DFT results

Y2Co3RuGe4 in P-4m2 by DFT (r2SCAN) (remark: doubtful) => magnetic moment 0.10 Bohr magnetons per atom
MnMgRb₂F₆ in Fm-3m, FM state by WC => V/N 14.3 Å³/atom